Computed values

We ran HSE06 on Cd4ZnSeTe4 in Cm and found that its calculated largest energy gap near the Fermi level is 1.483 eV and its calculated E_LUMO − E_HOMO is 1.483 eV. When Pd2B (010) in Pnnm (10.2 Å film) is calculated with r2SCAN+SOC, the near-Fermi-level density of states (DOS, window half-width ≈ 0.2 eV) is 0.274 states/eV per atom. When La3ScZn4 (110) in P4/mmm (4.9 Å film) is calculated with PBEsol, the work function φ is 3.03 eV. We ran optB86b-vdW on I substituting for At (site 3 of 3) in TaAt4 in C2/m (1 in 24) (remark: doubtful: it includes the strain energy of another functional's geometry) and found that its substitution energy is -0.53 eV. When a Ba_{Rb} center in rubidium hydride (RbH) in Pm-3m (1 in 16) is calculated with r2SCAN, the a is 3.589 angstrom, the average of the 8 shortest interatomic distances from the doping site is 2.914 angstrom and the volume change per atom is 1.528 %. We ran r2SCAN+SOC on a La_{Y} center in Y2IrAl3 in P63/mmc (1 in 12) and found that its near-Fermi-level density of states (DOS, window half-width ≈ 0.4 eV) is 0.510 states/eV per atom. When the (100) surface of CaNi3Sb2 in C2/m (14.2 Å film) is calculated with TASK, the work function φ is 3.65 eV. We ran SevenNet-0+D3(BJ) (machine-learned potential) on a 2D sheet of ZrSnSSe3 in Pm (2 layers) and found that its cleaving energy is 0.35 J m⁻².